According to r2SCAN+rVV10 with HSE06 band edges, Cs₂PtCl₆(100) [Fm-3m] with a BiGaO₃(100) [Pcca] overlayer has a VBM of BiGaO<sub>3</sub> relative to Cs<sub>2</sub>PtCl<sub>6</sub> of 0.09 eV and a CBM of BiGaO<sub>3</sub> relative to Cs<sub>2</sub>PtCl<sub>6</sub> of -0.12 eV. According to r2SCAN+rVV10 with HSE06 band edges, Im-3m Mo(111) on P312 SrGeTeO6(11-22) (remark: this method failed a lab check: a barrier's change between two metals on one substrate) has a φ<sub>Bn</sub> of 0.84 eV and a φ<sub>Bp</sub> of 4.41 eV. At the r2SCAN+rVV10 with HSE06 band edges level, half-Heusler DyNiSb(110) with a tetragonal BaSrTi<sub>2</sub>O<sub>6</sub>(100) [perovskite (110)] overlayer (remark: 4f levels left out) shows a VBM of BaSrTi<sub>2</sub>O<sub>6</sub> relative to DyNiSb of -3.11 eV and a CBM of BaSrTi<sub>2</sub>O<sub>6</sub> relative to DyNiSb of -0.24 eV. According to r2SCAN+rVV10, the cubic CdTe(100)/cubic PbTe(100) interface has a work of separation per unit area of 0.56 J/m^2, a shortest nearest-neighbour distance across the interface of 3.14 angstrom and an interfacial dipole of 0.48 eV. According to r2SCAN+rVV10 with HSE06 band edges, tetragonal AgInSe<sub>2</sub>(110) with a NaCl-type ThGe(100) overlayer (remark: this method failed a lab check: a barrier's change between two metals on one substrate) has a φ<sub>Bn</sub> of -0.14 eV and a φ<sub>Bp</sub> of 1.03 eV. According to r2SCAN+rVV10, the orthorhombic ZrSi(010)/tetragonal Cu<sub>2</sub>ZnSnSe<sub>4</sub>(100) interface (remark: this method failed a lab check: work of separation) has a work of separation per unit area of 1.37 J/m^2. According to r2SCAN+rVV10, Ca(111) on AlF3(01−12) (rhombohedral trifluoride structure) (remark: this method failed its lab check) has an interface separation energy of 1.27 J/m^2, a work of adhesion (capped at twice the metal surface energy) of 1.12 J/m^2 and a contact angle θ of 0 deg. According to r2SCAN+rVV10 with HSE06 band edges, Pnma Cr3C2(001) on Pnma ScAlO3(001) (remark: this method failed a lab check: a barrier's change between two metals on one substrate) has a φ<sub>Bn</sub> of 2.43 eV and a φ<sub>Bp</sub> of 4.10 eV. According to r2SCAN+rVV10, the orthorhombic PtSi(100)/orthorhombic KAs(001) interface (remark: this method failed a lab check: work of separation) has a work of separation per unit area of 0.93 J/m^2. According to r2SCAN+rVV10, the NiAs-type RhTe(10-10)/SiO<sub>2</sub>(100) (P4<sub>1</sub>2<sub>1</sub>2) interface has a shortest nearest-neighbour distance across the interface of 2.00 angstrom. At the r2SCAN+rVV10 with HSE06 band edges level, InSe(0001) (P6<sub>3</sub>/mmc) with a tetragonal Ti<sub>5</sub>Se<sub>4</sub>(110) overlayer (remark: this method failed a lab check: a barrier's change between two metals on one substrate) shows a φ<sub>Bn</sub> of -0.35 eV and a φ<sub>Bp</sub> of 1.48 eV. According to r2SCAN+rVV10, the orthorhombic AlGaN<sub>2</sub>(100) [wurtzite (11-20)]/wurtzite-derived Zn<sub>2</sub>PN<sub>3</sub>(100) interface has a work of separation per unit area of 4.14 J/m^2, a shortest nearest-neighbour distance across the interface of 1.94 angstrom and an interfacial dipole of 0.73 eV.